formula; case; functional; remark; result
aqueous cleavage of the Si-Si bond of Si(OSiH3)2(SiH3)-SiH3 (a cluster model of silicon under its native oxide) by F⁻; associative pathway, 3 additional explicit waters, etchant concentration 1 mol/L; ωB97M-V/SMD//B3LYP-D4; "this method missed its lab check; rough, as its top isn't a saddle"; "Gibbs energy barrier at 25 °C (largest rise from the reactants or any minimum reached first) 72.0 kJ/mol; log10 of the Eyring rate per bond in s⁻¹ (25 °C, 1 mol/L of etchant) 0.2; log10 of the second-order Eyring rate constant per bond in L mol⁻¹ s⁻¹ (25 °C, dilute limit) 0.2"
aqueous cleavage of the Zn-O bond of Zn(OH)(H2O)2-OIn(OH)2(H2O) (a cluster model of an oxide of In, Ga, Zn or Sn, such as IGZO or ITO) by oxalic acid; explicit solvation by 3 further H2O, 1 mol dm⁻³ etchant, mechanism in which the metal first coordinates the new ligand; LC-ωPBE-D3(BJ)/SMD//B3LYP-D4; "this method missed its lab check; rough, as its top isn't a saddle; the metal has fewer neighbors than in many solids, so may react far more easily than its film; the metal may hold too few waters; ωB97M-V's barriers on metals are below measured ones; forms with a further bridge, which can be much lower, were left out"; "Gibbs energy barrier at 25 °C (largest rise from the reactants or any minimum reached first) 36.5 kJ/mol; log10 of the Eyring rate per bond in s⁻¹ (25 °C, 1 mol/L of etchant) 6.4"
aqueous cleavage of the Si-O bond of Si(OH)3-OH by HF with HCl; associative alternative to the most favorable pathway found, 1 M etchant as a preformed complex, 3 added explicit waters; LC-ωPBE-D3(BJ)/SMD//B3LYP-D4; this method missed its lab check; Gibbs energy barrier at 25 °C (largest rise from the reactants or any minimum reached first) 67.2 kJ/mol
aqueous Si–N bond cleavage by HF at a Si(OH)-NH corner site of the Si4(NH)6 cage model of silicon nitride (other corners H-terminated); explicit solvation by 3 further H2O, 1 mol dm⁻³ etchant, associative mechanism as an alternative to the lowest route found; ωB97M-V/C-PCM//B3LYP-D4; "this method missed its lab check; ωB97M-V's Si-N barriers are far below those from measured etch rates"; Gibbs energy barrier at 25 °C (largest rise from the reactants or any minimum reached first) 56.9 kJ/mol
the aqueous cleavage of the Si-Sb bond of SiH2(OH)-SbH2 (a cluster model of antimony-doped silicon) by water; 3 further explicit waters, in pure water, direct path with no adduct; ωB97M-V/SMD//B3LYP-D4; this method missed its lab check; "Gibbs energy barrier at 25 °C (largest rise from the reactants or any minimum reached first) 62.2 kJ/mol; log10 of the Eyring rate per bond in s⁻¹ (25 °C, in pure water) 1.9"
Ge–O scission by OH⁻(aq) in the Ge(OH)3-OSiH3 cluster representing the oxide of SiGe; explicit solvation by 3 further H2O, 1 mol dm⁻³ etchant, associative mechanism as an alternative to the lowest route found; LC-ωPBE-D3(BJ)/SMD//B3LYP-D4; this method missed its lab check; Gibbs energy barrier at 25 °C (largest rise from the reactants or any minimum reached first) 36.4 kJ/mol
the aqueous cleavage of the Ga-O bond of [Ga(OH)3-OSi(OH)3]⁻ (a cluster model of a silicate of Ga) by HF; 3 further explicit waters, etchant at 1 mol/L, a path on which the metal first binds the new group; ωB97M-V/SMD//B3LYP-D4; "this method missed its lab check; the metal has fewer neighbors than in many solids, so may react far more easily than its film; the metal may hold too few waters; ωB97M-V's barriers on metals are below measured ones; forms with a further bridge, which can be much lower, were left out"; "Gibbs energy barrier at 25 °C (largest rise from the reactants or any minimum reached first) 56.7 kJ/mol; log10 of the Eyring rate per bond in s⁻¹ (25 °C, 1 mol/L of etchant) 2.9"
aqueous-phase hydrolysis of the Zr-O linkage by water in the Zr(OH)3-OZr(OH)3 cluster representing ZrO2; model with 3 extra explicit waters, bond hydrolysis in pure water; PBE0-D3(BJ)/SMD//B3LYP-D4; "this method missed its lab check; the metal has fewer neighbors than in many solids, so may react far more easily than its film; the metal may hold too few waters; ωB97M-V's barriers on metals are below measured ones; forms with a further bridge, which can be much lower, were left out"; "Gibbs energy barrier at 25 °C (largest rise from the reactants or any minimum reached first) 43.8 kJ/mol; log10 of the Eyring rate per bond in s⁻¹ (25 °C, in pure water) 5.1"
aqueous oxidation of the Si-Si bond of SiH3-SiH3 (a cluster model of silicon) by H2SO5; one-step oxidation mechanism, with 3 additional explicit waters, etchant as a preformed complex at 1 M; ωB97M-V/C-PCM//B3LYP-D4; this method missed its lab check; "Gibbs energy barrier at 25 °C (largest rise from the reactants or any minimum reached first) 141.0 kJ/mol; log10 of the Eyring rate per bond in s⁻¹ (25 °C, 1 mol/L of preassociated etchant) -11.9"
H3PO4-assisted Si(NHSiH3)2(NH2)-NH2 + H2O reaction (aqueous Si–N cleavage, silicon nitride cluster model); associative pathway, 3 additional explicit waters, etchant concentration 1 mol/L; ωB97M-V/C-PCM//B3LYP-D4; "this method missed its lab check; ωB97M-V's Si-N barriers are far below those from measured etch rates"; "Gibbs energy barrier at 25 °C (largest rise from the reactants or any minimum reached first, even off the path) 72.4 kJ/mol; log10 of the Eyring rate per bond in s⁻¹ (25 °C, 1 mol/L of etchant) 0.1"
F⁻-induced Ge–H bond scission in the SiGe model cluster Ge(SiH3)2F–H in water; associative pathway, 3 additional explicit waters, etchant concentration 1 mol/L; ωB97M-V/C-PCM//B3LYP-D4; "this method missed its lab check; ωB97M-V's barriers for Ge and SiGe are far above those from measured etch rates"; "Gibbs energy barrier at 25 °C (largest rise from the reactants or any minimum reached first) 147.2 kJ/mol; log10 of the Eyring rate per bond in s⁻¹ (25 °C, 1 mol/L of etchant) -13.0"
reaction of the OH⁻ anion with B(OH)2–NHSiH3 (model compound for SiBN) that cleaves the B–N linkage in water; associative pathway, 3 additional explicit waters, etchant concentration 1 mol/L; DLPNO-CCSD(T)/CBS//B3LYP-D4 plus ωB97M-V/SMD solvation; this method missed its lab check; "Gibbs energy barrier at 25 °C (largest rise from the reactants or any minimum reached first) 64.5 kJ/mol; log10 of the Eyring rate per bond in s⁻¹ (25 °C, 1 mol/L of etchant) 1.5"
the aqueous cleavage of the Si-C bond of SiF3-CH3 (a cluster model of a low-k organosilicate) by water (helped by NH3); 3 further explicit waters, etchant at 1 mol/L, an alternative to the lowest path found, associative path; DLPNO-CCSD(T)/CBS//B3LYP-D4 plus ωB97M-V/SMD solvation; this method missed its lab check; Gibbs energy barrier at 25 °C (largest rise from the reactants or any minimum reached first) 152.2 kJ/mol
HCl-induced Y–O bond scission in Y(OH)2(H2O)-OSi(OH)3 (a cluster representing yttrium silicate) in water; 3 additional explicit water molecules, 1 M preassociated etchant, incoming ligand binds to the metal first; ωB97M-V/SMD//B3LYP-D4; "this method missed its lab check; the metal has fewer neighbors than in many solids, so may react far more easily than its film; the metal may hold too few waters; ωB97M-V's barriers on metals are below measured ones; forms with a further bridge, which can be much lower, were left out"; "Gibbs energy barrier at 25 °C (largest rise from the reactants or any minimum reached first) 39.2 kJ/mol; log10 of the Eyring rate per bond in s⁻¹ (25 °C, 1 mol/L of preassociated etchant) 5.9"
the aqueous cleavage of the Si-O bond of Si(OSiH3)2(CH3)-OSiH3 (a cluster model of a low-k organosilicate) by HF with H3PO4; 3 further explicit waters, etchant at 1 mol/L, its parts already together, associative path; ωB97M-V/SMD//B3LYP-D4; this method missed its lab check; "Gibbs energy barrier at 25 °C (largest rise from the reactants or any minimum reached first) 74.4 kJ/mol; log10 of the Eyring rate per bond in s⁻¹ (25 °C, 1 mol/L of preassociated etchant) -0.2"
H3O⁺-mediated Y–O bond hydrolysis in YCl2(H2O)–OY(OH)2(H2O) (Y2O3 cluster model) in aqueous solution; hydrolytic pathway, 1 M etchant, 3 added explicit waters; ωB97M-V/SMD//B3LYP-D4; "this method missed its lab check; the metal has fewer neighbors than in many solids, so may react far more easily than its film; the metal may hold too few waters; ωB97M-V's barriers on metals are below measured ones; forms with a further bridge, which can be much lower, were left out"; "Gibbs energy barrier at 25 °C (largest rise from the reactants or any minimum reached first) 59.2 kJ/mol; log10 of the Eyring rate per bond in s⁻¹ (25 °C, 1 mol/L of etchant) 2.4"
Si–O bond rupture on acid hydrolysis of SiF3-OH with H3O⁺ in aqueous medium; associative pathway, 3 additional explicit waters, etchant concentration 1 mol/L; r²SCAN-D4/SMD//B3LYP-D4; "this method missed its lab check; probably too high, as the hydronium must stay beside the bond"; "Gibbs energy barrier at 25 °C (largest rise from the reactants or any minimum reached first) 60.7 kJ/mol; log10 of the Eyring rate per bond in s⁻¹ (25 °C, 1 mol/L of etchant) 2.2"
the aqueous cleavage of the Al-O bond of [Al(OH)3-OSi(OH)3]⁻ (a cluster model of a silicate of Al) by OH⁻; 3 further explicit waters, etchant at 1 mol/L, hydrolysis; ωB97M-V/C-PCM//B3LYP-D4; "this method missed its lab check; continuum solvation is poor at so high a charge; the metal has fewer neighbors than in many solids, so may react far more easily than its film; the metal may hold too few waters; ωB97M-V's barriers on metals are below measured ones; forms with a further bridge, which can be much lower, were left out"; "Gibbs energy barrier at 25 °C (largest rise from the reactants or any minimum reached first) 45.3 kJ/mol; log10 of the Eyring rate per bond in s⁻¹ (25 °C, 1 mol/L of etchant) 4.8"
the aqueous cleavage of the Si-Ge bond of SiH2(OH)-GeH3 (a cluster model of SiGe) by water; 3 further explicit waters, in pure water, associative path; PBE0-D3(BJ)/SMD//B3LYP-D4; "this method missed its lab check; ωB97M-V's barriers for Ge and SiGe are far above those from measured etch rates"; "Gibbs energy barrier at 25 °C (largest rise from the reactants or any minimum reached first) 87.5 kJ/mol; log10 of the Eyring rate per bond in s⁻¹ (25 °C, in pure water) -2.5"
aqueous Si(OH)3-OSiH3 + HF reaction (Si–O cleavage, SiO2 cluster model); associative pathway, 3 additional explicit waters, etchant concentration 1 mol/L; DLPNO-CCSD(T)/CBS//B3LYP-D4 plus ωB97M-V/SMD solvation; this method missed its lab check; "Gibbs energy barrier at 25 °C (largest rise from the reactants or any minimum reached first) 66.8 kJ/mol; log10 of the Eyring rate per bond in s⁻¹ (25 °C, 1 mol/L of etchant) 1.1"
splitting of the silicon–hydrogen bond of Si(SiH3)F2–H (a cluster mimicking silicon) by the F⁻ anion in water; explicit solvation by 3 further H2O, 1 mol dm⁻³ etchant, associative mechanism as an alternative to the lowest route found; ωB97M-V/SMD//B3LYP-D4; this method missed its lab check; Gibbs energy barrier at 25 °C (largest rise from the reactants or any minimum reached first) 104.4 kJ/mol
H3O⁺-mediated Si–O bond hydrolysis in SiF3–OSiF3 (SiO2 cluster model) in aqueous solution; explicit solvation by 3 further H2O, 1 mol dm⁻³ etchant, associative mechanism as an alternative to the lowest route found; LC-ωPBE-D3(BJ)/SMD//B3LYP-D4; "this method missed its lab check; the vibrations don't confirm a saddle; probably too high, as the hydronium must stay beside the bond"; Gibbs energy barrier at 25 °C (largest rise from the reactants or any minimum reached first) 66.9 kJ/mol
reaction of the In2O3 model cluster In(OH)2(H2O)-OIn(OH)2(H2O) with HF2⁻ and NH4⁺ in water that breaks the In–O bond; 3 additional explicit water molecules, 1 M preassociated etchant, incoming ligand binds to the metal first; r²SCAN-D4/SMD//B3LYP-D4; "this method missed its lab check; rough, as its top isn't a saddle; the metal has fewer neighbors than in many solids, so may react far more easily than its film; the metal may hold too few waters; ωB97M-V's barriers on metals are below measured ones; forms with a further bridge, which can be much lower, were left out"; "Gibbs energy barrier at 25 °C (largest rise from the reactants or any minimum reached first) 48.9 kJ/mol; log10 of the Eyring rate per bond in s⁻¹ (25 °C, 1 mol/L of preassociated etchant) 4.2"
silicon–hydrogen bond cleavage in SiHF2-H by HF under aqueous conditions; associative pathway, 3 additional explicit waters, etchant concentration 1 mol/L; DLPNO-CCSD(T)/CBS//B3LYP-D4 plus ωB97M-V/SMD solvation; this method missed its lab check; "Gibbs energy barrier at 25 °C (largest rise from the reactants or any minimum reached first) 60.9 kJ/mol; log10 of the Eyring rate per bond in s⁻¹ (25 °C, 1 mol/L of etchant) 2.1"
aqueous Ga(OH)2(H2O)-AsH2 + H3PO4 reaction (Ga–As cleavage, GaAs cluster model); explicit solvation by 4 further H2O, 1 mol dm⁻³ etchant, mechanism in which the metal first coordinates the new ligand; ωB97M-V/SMD//B3LYP-D4; "this method missed its lab check; the metal has fewer neighbors than in many solids, so may react far more easily than its film; the metal may hold too few waters; ωB97M-V's barriers on metals are below measured ones"; "Gibbs energy barrier at 25 °C (largest rise from the reactants or any minimum reached first) 81.5 kJ/mol; log10 of the Eyring rate per bond in s⁻¹ (25 °C, 1 mol/L of etchant) -1.5"
the aqueous cleavage of the Si-O bond of Si(OH)3-OSi(OH)3 (a cluster model of SiO2) by OH⁻; 4 further explicit waters, etchant at 1 mol/L, associative path; PBE0-D3(BJ)/SMD//B3LYP-D4; this method missed its lab check; "Gibbs energy barrier at 25 °C (largest rise from the reactants or any minimum reached first) 66.3 kJ/mol; log10 of the Eyring rate per bond in s⁻¹ (25 °C, 1 mol/L of etchant) 1.2"
aqueous Al(OH)2(H2O)-NHAl(OH)2(H2O) + NH3 reaction (Al–N cleavage, AlN cluster model); explicit solvation by 3 further H2O, 1 mol dm⁻³ etchant, mechanism in which the metal first coordinates the new ligand; ωB97M-V/C-PCM//B3LYP-D4; "this method missed its lab check; the metal has fewer neighbors than in many solids, so may react far more easily than its film; the metal may hold too few waters; ωB97M-V's barriers on metals are below measured ones; forms with a further bridge, which can be much lower, were left out"; "Gibbs energy barrier at 25 °C (largest rise from the reactants or any minimum reached first) 65.0 kJ/mol; log10 of the Eyring rate per bond in s⁻¹ (25 °C, 1 mol/L of etchant) 1.4"
reaction of the OH⁻ anion with Si(CH3)(NH2)2–NHSiH3 (model compound for SiCN) that cleaves the Si–N linkage in water; explicit solvation by 3 further H2O, 1 mol dm⁻³ etchant, associative mechanism as an alternative to the lowest route found; LC-ωPBE-D3(BJ)/SMD//B3LYP-D4; "this method missed its lab check; ωB97M-V's Si-N barriers are far below those from measured etch rates"; Gibbs energy barrier at 25 °C (largest rise from the reactants or any minimum reached first) 79.1 kJ/mol
Si–O bond cleavage in Si(OH)2F-OSi(OH)3 (SiO2 cluster model) by two HF molecules in aqueous solution; 3 extra explicit H2O, [preassociated etchant] = 1 M, associative mechanism; ωB97M-V/C-PCM//B3LYP-D4; this method missed its lab check; "Gibbs energy barrier at 25 °C (largest rise from the reactants or any minimum reached first) 49.7 kJ/mol; log10 of the Eyring rate per bond in s⁻¹ (25 °C, 1 mol/L of preassociated etchant) 4.1"
aqueous-phase Ge–O bond-breaking reaction between H3PO4 and GeH3-OH; explicit solvation by 3 further H2O, 1 mol dm⁻³ etchant, associative mechanism as an alternative to the lowest route found; ωB97M-V/C-PCM//B3LYP-D4; "this method missed its lab check; rough, as a constrained structure stands in for a saddle; a structure keeps a stray imaginary mode"; Gibbs energy barrier at 25 °C (largest rise from the reactants or any minimum reached first) 63.9 kJ/mol
Si-H bond oxidation by H2O2 in water (SiGe cluster model Si(GeH3)2(SiH3)-H); 3 more waters included explicitly, 1 mol dm⁻³ etchant, oxidation proceeds stepwise; r²SCAN-D4/SMD//B3LYP-D4; this method missed its lab check; "Gibbs energy barrier at 25 °C (largest rise from the reactants or any minimum reached first) 99.8 kJ/mol; log10 of the Eyring rate per bond in s⁻¹ (25 °C, 1 mol/L of etchant) -4.7"
Si–O scission by H3PO4(aq) in [SiF3-OB(OH)3]⁻ (borosilicate glass model); associative pathway, 3 additional explicit waters, etchant concentration 1 mol/L; r²SCAN-D4/SMD//B3LYP-D4; this method missed its lab check; "Gibbs energy barrier at 25 °C (largest rise from the reactants or any minimum reached first) 25.7 kJ/mol; log10 of the Eyring rate per bond in s⁻¹ (25 °C, 1 mol/L of etchant) 8.3"